crystal; space group; case; functional; remark; result
amorphous Al2O3 with 7.2 OH per nm²; -; reaction O-H* + BCl3 → O-BCl2* + HCl, 1.11 nm² cell; HSE06-D3(BJ)//r²SCAN+rVV10; "not checked against measurements; one patch of a glass that a learned potential made; the slab has a lower form"; ΔE, separated reactants → separated products, annealed surface -1.28 eV
the gas-phase reaction SnMe3(OMe) → SnHMe3 + HCHO; -; -; transition-state theory on PBE0-D3(BJ); not checked against measurements; "common logarithm of the unimolecular rate coefficient in the high-pressure limit (s⁻¹), 200 °C -10.3; common logarithm of the unimolecular rate coefficient in the high-pressure limit (s⁻¹), 300 °C -6.2; common logarithm of the unimolecular rate coefficient in the high-pressure limit (s⁻¹), 400 °C -3.4"
Cu₂O(100) with a bridging OH density of 5.6 nm⁻², as a model of the native oxide on Cu; -; "reaction C6H6N* + H2O → aniline + OH* at a full inhibitor layer of aniline (bound by aniline + OH* → C6H6N* + H2O; 4.2 per nm²), 1.43 nm² cell"; r²SCAN+rVV10; this method missed its lab check on layers' densities and losses; energy of the separated products relative to the separated reactants 0.57 eV
ZrO₂ (polar orthorhombic Pca2₁) doped with Sc on 6.25% of the cation sublattice and charge-balanced by vacancies on 1.56% of O sites; -; clamped to the polar phase's (001) plane at -3% biaxial strain, in its own lowest orientation, one quasi-random Zr30Sc2O63 cell; r2SCAN meta-GGA; not checked against measurements; "pseudocubic short-axis length 4.919 Å; intermediate axis length of the pseudocubic unit cell 5.118 Å; longest pseudocubic axis 5.337 Å"
TiN(111), with a full layer of O in the places of the next N, and H on one O in three; -; "tetrakis(dimethylamido)hafnium adsorbed on a full inhibitor layer of trimethoxy(propyl)silane (bound by Si(nPr)(OMe)3 + H* → SiC5H13O2* + CH4O; 1.8 per nm²), 1.62 nm² cell"; transition-state theory on rev-vdW-DF2//r²SCAN+rVV10; "not checked against measurements; with estimated vibrations"; "Arrhenius activation energy of molecular desorption at 250 °C 0.68 eV; decadic logarithm of the molecular desorption rate constant in s⁻¹ at 150 °C 10.9; decadic logarithm of the molecular desorption rate constant in s⁻¹ at 250 °C 12.5"
Si0.5Ge0.5(100)-(2×1), with one H on each dimer atom; -; Cl atom (bonded to Ge of the surface) of reacted Cl2 (split into Cl (on Ge) and Cl (on Si)), coverage 0.82 per nm²; r²SCAN+rVV10; "one random arrangement of the alloy; other products may be lower"; "interatomic distance of the Cl-Ge bond (adsorbate to substrate) 2.18 Å; Δz above the uppermost heavy atom of the adsorbate-free surface 2.1 Å"
diamond cubic Si; Fd3̄m; O–N complex (Oᵢ–Nᵢ), charge +1, Cs symmetry, local vibrational mode: the 2nd highest of 6; r2SCAN meta-GGA; -; "harmonic wavenumber shift Δν for ¹⁵N-for-¹⁴N substitution at the defect's nitrogen atom -18.7 cm-1; harmonic wavenumber shift Δν on substituting ¹⁸O for ¹⁶O at the defect's oxygen site -1.1 cm-1; ²⁸Si→³⁰Si isotope shift of the harmonic frequency for one Si atom 1.72 Å from the defect's N -5.1 cm-1"
surface reaction CH₃C(O)NCH₂* + O* ⟶ CH₃C(O)NCH* + OH* on the Ru(0001) slab; -; -; harmonic transition-state theory on rev-vdW-DF2; this method missed its lab check on barriers; "log10 of the site-normalized forward rate constant in s⁻¹ at unit coverages, 200 °C -2.7; log10 of the site-normalized forward rate constant in s⁻¹ at unit coverages, 300 °C 0.1; log10 of the site-normalized forward rate constant in s⁻¹ at unit coverages, 400 °C 2.1; log10(k_rev/s⁻¹) at 300 °C, per site at unit coverages 5.4"